PBEsol ΔSCF on r2SCAN+rVV10 geometries run on α-cristobalite SiO2(101) surface with 4.9 single silanol groups per nm², surface O atom (bonded to H and Si, and to Al of the adsorbate; donating an H bond to O; 0.1 Å below the adsorbate-free surface's top heavy atom) beside the adsorbed product of the step O-H* + AlCl3 → O-AlCl2* + HCl, θ = 0.61 nm⁻² (remark: its lab check passed, but had no case like this; the product may have lower forms) finished: EB(O 1s) (adsorbate-free surface E_vac = 0, calibrated to one experimental line) = 540.08 eV, binding energy offset of the oxygen 1s photoemission peak from the substrate's own peak = 2.14 eV
HSE06 ΔSCF on r2SCAN+rVV10 geometries run on clean β-Si3N4(0001) surface, O atom (in CH3O; bonded to C, and to Si of the surface) of reacted MeOH (split into CH3O (on Si) and H (on N)), θ = 0.67 nm⁻² (remark: its lab check passed, but had no case like this; the surface is metastable, as it has a lower form; other products may be lower) finished: EB(O 1s) (adsorbate-free surface E_vac = 0, calibrated to one experimental line) = 537.25 eV
r2SCAN ΔSCF run on amorphous SiO2 between TaN(001) electrodes with 4.0 more O per nm², O atom (bonded to 2 Si at 1.61 to 1.63 Å with an angle of 146°; 5.3 Å into the amorphous SiO2 from the electrode's outer plane) in a stack (remark: atoms' shifts narrowly missed their lab check; one small model of the interface; the oxide's binding energies are probably too high) finished: Fermi-level-referenced O 1s binding energy (calibrated with one measured line) = 532.70 eV
r2SCAN ΔSCF on r2SCAN+rVV10 geometries run on clean IrO2(110) surface, surface O atom (bonded to 3 Ir; 2.4 Å below the surface's top heavy atom; one of 6 alike) (remark: its lab check passed, but had no case like this; the thin slab distorts) finished: O 1s XPS peak position on a Fermi-referenced binding-energy scale calibrated with one measured line = 529.68 eV, binding energy offset of the oxygen 1s photoemission peak from the substrate's own peak = -0.40 eV, initial-state term of ΔEB(O 1s) relative to the substrate line = -0.31 eV, O 1s XPS shift due to final-state effects, measured from the substrate's own peak = -0.09 eV
r2SCAN ΔSCF on HSE06 geometries run on La-doped HfO2/SiO2 on Si(001), mean line of the regular O atoms inside the amorphous SiO2 on the channel's lower face in a stack (remark: one small model of the interface; includes this model's interface dipole) finished: O 1s binding energy relative to the Si valence band maximum, calibrated to one experimental peak = 532.21 eV
PBEsol ΔSCF on r2SCAN+rVV10 geometries run on (2×2)-O/Ru(0001) (0.25 ML, hcp hollow), O atom (bonded to H and C; donating an H bond to O) of intact adsorbed EtCOOH, θ = 0.99 nm⁻² (remark: its lab check passed, but had no case like this) finished: O 1s XPS peak position on a Fermi-referenced binding-energy scale calibrated with one measured line = 533.20 eV
RPBE ΔSCF on r2SCAN+rVV10 geometries run on Cu(111) (clean surface), O atom (bonded to H and C; donating an H bond to O) of intact adsorbed acetylacetone (enol), θ = 1.14 nm⁻² (remark: its lab check passed, but had no case like this) finished: O 1s XPS peak position on a Fermi-referenced binding-energy scale calibrated with one measured line = 532.85 eV
r2SCAN ΔSCF on r2SCAN+rVV10 geometries run on bare a-InGaZnO4, surface O atom (bonded to Ga, Zn and In, and to Zn of the adsorbate; 1.9 Å below the adsorbate-free surface's top heavy atom) beside intact adsorbed ZnCl2, θ = 0.86 nm⁻² (remark: its lab check passed, but had no case like this; one small patch, and a learned potential made the glass) finished: EB(O 1s) (adsorbate-free surface E_vac = 0, calibrated to one experimental line) = 536.58 eV, binding energy offset of the oxygen 1s photoemission peak from the substrate's own peak = 0.54 eV, initial-state term of ΔEB(O 1s) relative to the substrate line = 0.55 eV, O 1s XPS shift due to final-state effects, measured from the substrate's own peak = -0.01 eV
r2SCAN ΔSCF on r2SCAN+rVV10 geometries run on Si0.5Ge0.5(100)-2×1 with 1 ML of H (one on every dimer atom), O atom (in O2; bonded to O, and to Ge of the surface) of reacted O3 (split into O (on Si) and O2 (on Ge and Si)), θ = 0.82 nm⁻² (remark: one random arrangement of the alloy; other products may be lower; less sure, as electrons probably drifted into a level that the hole pulls down) finished: EB(O 1s) (adsorbate-free surface E_vac = 0, calibrated to one experimental line) = 536.66 eV
PBEsol ΔSCF on r2SCAN+rVV10 geometries run on clean AlN(10-10) surface, O atom (in ClMoO2; bonded to Mo, and to Al of the surface) of reacted MoO2Cl2 (split into ClMoO2 (on Al and N) and Cl (on Al)), θ = 1.08 nm⁻² (remark: its lab check passed, but had no case like this; other products may be lower) finished: EB(O 1s) (adsorbate-free surface E_vac = 0, calibrated to one experimental line) = 535.34 eV
HSE06 ΔSCF on r2SCAN+rVV10 geometries run on clean β-Ga2O3(010) surface, O atom (in ClMoO2; bonded to Mo) of the adsorbed product of the step MoO2Cl2 → MoO2Cl* + Cl*, θ = 0.73 nm⁻² (remark: its lab check passed, but had no case like this; the surface is metastable, as it has a lower form; the product may have lower forms; less sure, as electrons probably drifted into a level that the hole pulls down) finished: EB(O 1s) (adsorbate-free surface E_vac = 0, calibrated to one experimental line) = 537.54 eV, binding energy offset of the oxygen 1s photoemission peak from the substrate's own peak = 1.25 eV
RPBE ΔSCF on r2SCAN+rVV10 geometries run on gaseous bis(1-dimethylamino-2-methyl-2-propoxo)germanium (Ge(dmamp)2), O atom (bonded to C and Ge; O-C 1.41 Å, O-Ge 1.85 Å), isolated molecule finished: oxygen 1s ionisation energy referred to the vacuum level and calibrated against one measured line = 535.44 eV, ΔBE(O 1s) vs. gas-phase H2O (reference O bonded to 2 H) = -4.46 eV
HSE06 ΔSCF on r2SCAN+rVV10 geometries run on fluorinated rutile SnO2(110) surface (4.7 terminal F/nm², 4.7 bridging F/nm²), surface O atom (bonded to 3 Sn; 3.3 Å below the surface's top heavy atom; one of 6 alike) (remark: its lab check passed, but had no case like this) finished: oxygen 1s ionisation energy referred to the vacuum level and calibrated against one measured line = 539.08 eV, binding energy offset of the oxygen 1s photoemission peak from the substrate's own peak = 0.33 eV
r2SCAN ΔSCF on r2SCAN+rVV10 geometries run on clean NiSi(010) (Pnma setting, b the shortest axis), O atom (bonded to C; O-C 1.16 Å) of intact adsorbed Co(CO)3(NO), θ = 0.89 nm⁻² (remark: its lab check passed, but had no case like this; the thin slab distorts; the surface is metastable, as it has a lower form; partly dissociated, with a bond stretched by over 18%; a bond of the surface opens) finished: O 1s XPS peak position on a Fermi-referenced binding-energy scale calibrated with one measured line = 531.69 eV
PBEsol ΔSCF on r2SCAN geometries run on Ru(0001)–amorphous SiO2–Ru(0001) junction with O added at an areal density of 1.1 nm⁻², O atom (bonded to 2 Si at 1.66 to 1.67 Å and 1 Ru at 2.44 Å; 2.5 Å into the amorphous SiO2 from the electrode's outer plane) in a stack (remark: atoms' shifts narrowly missed their lab check; one small model of the interface; the oxide's binding energies are probably too high) finished: Fermi-level-referenced O 1s binding energy (calibrated with one measured line) = 532.14 eV
r2SCAN ΔSCF on r2SCAN+rVV10 geometries run on Ta(110) (clean surface), O atom (in CH3O; bonded to C, and to 3 Ta of the surface) of reacted MeOH (split into CH3O (on Ta) and H (on Ta)), θ = 0.81 nm⁻² (remark: other products may be lower) finished: O 1s XPS peak position on a Fermi-referenced binding-energy scale calibrated with one measured line = 532.45 eV
r2SCAN ΔSCF on r2SCAN+rVV10 geometries run on gaseous 2,2,2-trifluoroethanol (CF3CH2OH), O atom (bonded to H and C), isolated molecule finished: oxygen 1s ionisation energy referred to the vacuum level and calibrated against one measured line = 539.88 eV, ΔBE(O 1s) vs. gas-phase H2O (reference O bonded to 2 H) = -0.02 eV, O 1s BE shift, initial-state part (reference: O bonded to 2 H in gas-phase H2O) = 0.80 eV, screening contribution to the O 1s binding energy shift with respect to O bound to 2 H atoms in gaseous H2O = -0.82 eV
PBEsol ΔSCF on r2SCAN+rVV10 geometries run on half-monolayer (2×1) phase of O in triply coordinated sites on Mo(110), surface O atom (bonded to 3 Mo, and to Al of the adsorbate; 0.2 Å above the adsorbate-free surface's top heavy atom; one of 2 alike) beside reacted AlMe2(OiPr) (split into C4H10AlO (on Mo and O) and CH3 (on Mo)), θ = 0.89 nm⁻² (remark: its lab check passed, but had no case like this; other products may be lower) finished: O 1s XPS peak position on a Fermi-referenced binding-energy scale calibrated with one measured line = 531.06 eV
r2SCAN ΔSCF on r2SCAN+rVV10 geometries run on a-Al2O3 (7.2 F/nm²) (remark: its lab check passed, but had no case like this; one small patch, and a learned potential made the glass; the surface is metastable, as it has a lower form) finished: interior O 1s BE (depth ≈ 5 Å, vs. E_vac, one-point calibration to experiment) = 537.72 eV
PBEsol ΔSCF on r2SCAN geometries run on monoclinic HfO2(010) between TiN(001) electrodes with 3.7 more O per nm², O atom (bonded to 1 Ti at 2.08 Å and 3 Hf at 2.19 to 2.25 Å; 2.8 Å from the defect's centre; 2.1 Å into the monoclinic HfO2(010) from the electrode's outer plane) at an O vacancy (2.0 Å into the monoclinic HfO2(010) from the electrode's outer plane) in a stack (remark: atoms' shifts narrowly missed their lab check; one small model of the interface; includes a wider rearrangement of the stack; atoms move off their sites; the defect has rebonded away from its first site; the oxide's binding energies are probably too high) finished: Fermi-level-referenced O 1s binding energy (calibrated with one measured line) = 530.76 eV
r2SCAN ΔSCF on r2SCAN+rVV10 geometries run on non-crystalline HfO2 carrying 6.7 OH per nm² of surface, surface O atom (bonded to H and 3 Hf; 3.2 Å below the adsorbate-free surface's top heavy atom) beside reacted HI (split into I (on Hf) and H (on O)), θ = 0.84 nm⁻² (remark: its lab check passed, but had no case like this; one small patch, and a learned potential made the glass; other products may be lower) finished: EB(O 1s) (adsorbate-free surface E_vac = 0, calibrated to one experimental line) = 536.69 eV, binding energy offset of the oxygen 1s photoemission peak from the substrate's own peak = 2.34 eV, initial-state term of ΔEB(O 1s) relative to the substrate line = 1.43 eV, O 1s XPS shift due to final-state effects, measured from the substrate's own peak = 0.91 eV
RPBE ΔSCF on r2SCAN+rVV10 geometries run on gaseous dicarbonyl(cyclopentadienyl)cobalt (CoCp(CO)2), O atom (bonded to C; one of 2 alike), isolated molecule finished: oxygen 1s ionisation energy referred to the vacuum level and calibrated against one measured line = 538.86 eV, ΔBE(O 1s) vs. gas-phase H2O (reference O bonded to 2 H) = -1.04 eV
PBEsol ΔSCF on r2SCAN geometries run on TiN(001)/a-Al2O3/TiN(001) stack with 5.2 extra O atoms per nm², O atom (bonded to 2 Al at 1.83 to 1.91 Å and 1 Y at 2.26 Å; bonded to the added Y; 4.2 Å into the amorphous Al2O3 from the electrode's outer plane) at Y on Al's site (3.6 Å into the amorphous Al2O3 from the electrode's outer plane) in a stack (remark: atoms' shifts narrowly missed their lab check; one small model of the interface; the stack has a lower, rebuilt form; includes a wider rearrangement of the stack; atoms move off their sites; the oxide's binding energies are probably too high) finished: Fermi-level-referenced O 1s binding energy (calibrated with one measured line) = 530.08 eV
LAK ΔSCF on r2SCAN geometries run on m-HfO2(001) between two TaC(001) contacts, O atom (bonded to 4 Hf at 2.07 to 2.36 Å; 5.0 Å into the monoclinic HfO2(001) from the electrode's outer plane) in a stack (remark: atoms' shifts narrowly missed their lab check; one small model of the interface; the oxide's binding energies are probably too high) finished: Fermi-level-referenced O 1s binding energy (calibrated with one measured line) = 531.99 eV